First-principles data

free-standing α-Ga₂O₃(01-12) slab (corundum, R-3c) with 6 cation layers, indexed on a 5.0 × 5.0 × 13.4 Å cell, bare / r2SCAN+rVV10 (remark: not checked against measurements) / average cation Bader charge in cation layer 1 from the surface (averaged over both surfaces): 1.92 e / average cation Bader charge in cation layer 2 from the surface (averaged over both surfaces): 1.96 e / average cation Bader charge in cation layer 3 from the surface (averaged over both surfaces): 1.98 e
a free-standing (010) film of 4 cation layers cut from polar orthorhombic (Pca21) ZrO2, polar axis c, with 2 H2O taken up on each face per 27 Å² cell / r2SCAN+rVV10 (remark: not checked against measurements; it may have no barrier to the lower form; only metastable) / average cation Bader charge in cation layer 1 from the surface (averaged over both surfaces): 2.69 e / average cation Bader charge in cation layer 2 from the surface (averaged over both surfaces): 2.68 e
substrate-free HfO₂ film 8 cation layers thick, cut parallel to the (-101) plane of the monoclinic P21/c crystal, with 1 H2O taken up on each face per 35 Å² cell / r2SCAN+rVV10 (remark: not checked against measurements) / average cation Bader charge in cation layer 1 from the surface (averaged over both surfaces): 2.63 e / average cation Bader charge in cation layer 2 from the surface (averaged over both surfaces): 2.65 e / average cation Bader charge in cation layer 3 from the surface (averaged over both surfaces): 2.65 e / average cation Bader charge in cation layer 4 from the surface (averaged over both surfaces): 2.65 e
freestanding (010)-oriented Hf₀.₅Zr₀.₅O₂ thin film 5 cation layers thick, cut from the ferroelectric orthorhombic Pca2_1 phase, polar axis c, Hf and Zr in alternate planes, bare / r2SCAN+rVV10 (remark: not checked against measurements) / average cation Bader charge in cation layer 1 (counted from the surface with the higher vacuum level): 2.58 e / average cation Bader charge in cation layer 2 (counted from the surface with the higher vacuum level): 2.65 e / average cation Bader charge in cation layer 3 (counted from the surface with the higher vacuum level): 2.67 e / average cation Bader charge in cation layer 4 (counted from the surface with the higher vacuum level): 2.66 e / average cation Bader charge in cation layer 5 (counted from the surface with the higher vacuum level): 2.58 e
a free-standing (0001) film of 2 cation layers cut from wurtzite (P63mc) GaN, 2×2 cell, with 1 × (N³⁻ added on the positive face and N³⁻ taken off on the negative face) per 35 Å² cell, faces named by its polarization as cut / r2SCAN+rVV10 (remark: not checked against measurements; the film left that phase as it relaxed, and what it became depends on the search; the phase may yet survive in DFT) / mean cation q_Bader (cation layer 1 from the +P face): 1.63 e / mean cation q_Bader (cation layer 2 from the +P face): 1.31 e
a free-standing (100) film of 6 cation layers cut from rutile (P42/mnm) TiO2, 2×2 cell, with 1 NH3 taken up on each face per 54 Å² cell / r2SCAN+rVV10 (remark: not checked against measurements) / average cation Bader charge in cation layer 1 from the surface (averaged over both surfaces): 2.28 e / average cation Bader charge in cation layer 2 from the surface (averaged over both surfaces): 2.35 e / average cation Bader charge in cation layer 3 from the surface (averaged over both surfaces): 2.36 e
freestanding (110)-oriented rutile GeO₂ (P42/mnm) film 4 cation layers thick, 2×1 cell, with 1 H2O taken up on each face per 36 Å² cell / r2SCAN+rVV10 (remark: not checked against measurements) / average cation Bader charge in cation layer 1 from the surface (averaged over both surfaces): 2.54 e / average cation Bader charge in cation layer 2 from the surface (averaged over both surfaces): 2.59 e
freestanding AlN thin film with (0001) orientation and 6 cation layers derived from the wurtzite structure (P63mc), 2×2 cell, with 4 × (NH2⁻ added on the positive face and H⁺ added on the negative face) per 33 Å² cell / r2SCAN+rVV10 (remark: not checked against measurements) / mean cation q_Bader (cation layer 1 from the +P face): 2.42 e / mean cation q_Bader (cation layer 2 from the +P face): 2.41 e / mean cation q_Bader (cation layer 3 from the +P face): 2.41 e / mean cation q_Bader (cation layer 4 from the +P face): 2.41 e / mean cation q_Bader (cation layer 5 from the +P face): 2.41 e / mean cation q_Bader (cation layer 6 from the +P face): 2.41 e
freestanding (001)-oriented rutile SnO₂ (P42/mnm) film 16 cation layers thick, bare / r2SCAN+rVV10 (remark: not checked against measurements) / average cation Bader charge in cation layer 1 from the surface (averaged over both surfaces): 2.35 e / average cation Bader charge in cation layer 2 from the surface (averaged over both surfaces): 2.58 e / average cation Bader charge in cation layer 3 from the surface (averaged over both surfaces): 2.60 e / average cation Bader charge in cation layer 4 from the surface (averaged over both surfaces): 2.60 e / average cation Bader charge in cation layer 5 from the surface (averaged over both surfaces): 2.60 e / average cation Bader charge in cation layer 6 from the surface (averaged over both surfaces): 2.60 e
a free-standing (100) film of 8 cation layers cut from rock salt (Fm-3m) MgO, at -2% biaxial strain, bare / r2SCAN+rVV10 (remark: not checked against measurements) / average cation Bader charge in cation layer 1 from the surface (averaged over both surfaces): 1.67 e / average cation Bader charge in cation layer 2 from the surface (averaged over both surfaces): 1.66 e / average cation Bader charge in cation layer 3 from the surface (averaged over both surfaces): 1.66 e / average cation Bader charge in cation layer 4 from the surface (averaged over both surfaces): 1.66 e
a free-standing (10-10) film of 6 cation layers cut from wurtzite (P63mc) ZnO, 2×1 cell, with 2 H2O taken up on each face per 34 Å² cell / r2SCAN+rVV10 (remark: not checked against measurements) / average cation Bader charge in cation layer 1 from the surface (averaged over both surfaces): 1.28 e / average cation Bader charge in cation layer 2 from the surface (averaged over both surfaces): 1.27 e / average cation Bader charge in cation layer 3 from the surface (averaged over both surfaces): 1.27 e